Calculations on trigonal SiC (silicon carbide) (P3m1) (biaxially strained by -1.5% in the (101̄0) plane) with GFN1-xTB (tight binding) yield an average electron effective mass of 0.60 m_0. Experiment gives unstrained SiC (α, wurtzite, P63mc) an electron mass of 0.6 m_e.